Calculated properties

We ran DFT-PBE on CuAl [R-3m] (remark: doubtful) and found that its mean Fermi velocity is 7.656 10⁵ m/s.